At the r²SCAN level, Ta4CN3 [C2] shows a density of 14.79 g/cm³, an energy above competing phases of 101 meV/atom, a cohesive energy of 7.82 eV/atom and a states at Fermi level of 0.44 per eV per atom.

At the r2SCAN+rVV10 level, Sr3Th2Sn2As6 (strontium thorium tin arsenide) [R-3m] shows a density of 6.31 g/cm³, an energy above competing phases of 1 meV/atom and a cohesive energy of 4.61 eV/atom.

According to r2SCAN+rVV10, NaLi2As (sodium lithium arsenide) [Fm-3m] has a density of 2.87 g/cm³, an energy above competing phases of 13 meV/atom and a cohesive energy of 2.57 eV/atom.

At the r²SCAN level, Sr2Ca3SF8 [P-3m1] shows a density of 3.58 g/cm³, an energy above competing phases of 30 meV/atom and a cohesive energy of 5.36 eV/atom.

According to r2SCAN+rVV10, intermetallic Ti4Al3Bi [P4/nmm] has a density of 5.31 g/cm³, an energy above competing phases of 113 meV/atom, a cohesive energy of 4.47 eV/atom and a states at Fermi level of 0.58 per eV per atom.

According to r²SCAN, W4As3S8 [P-3] has a density of 6.21 g/cm³, an energy above competing phases of 5 meV/atom and a cohesive energy of 4.98 eV/atom.

According to r2SCAN+U+rVV10, Rb2Cu3O4 (rubidium copper oxide) [C2/m] has a density of 4.69 g/cm³ and an energy above competing phases of 38 meV/atom.

According to r²SCAN, intermetallic Pt5Ga3 [Pmmm] has a density of 16.49 g/cm³, a cohesive energy of 5.13 eV/atom and a states at Fermi level of 0.242 per eV per atom.

According to r²SCAN, Rb3Sc2AlF12 [P-1] (no spin) has a density of 3.51 g/cm³ and a cohesive energy of 5.14 eV/atom.

At the r²SCAN level, CoGa3B4O12 [R-3] shows a density of 4.98 g/cm³, an energy above competing phases of 16 meV/atom and a cohesive energy of 5.83 eV/atom.

At the r²SCAN level, RbKAl2Ta2O6F6 [Imm2] shows a density of 4.79 g/cm³, an energy above competing phases of 31 meV/atom and a cohesive energy of 5.94 eV/atom.

According to r²SCAN, intermetallic NbRh [Pmma] has a density of 10.38 g/cm³, an energy above competing phases of 6 meV/atom, a cohesive energy of 6.36 eV/atom and a states at Fermi level of 0.83 per eV per atom.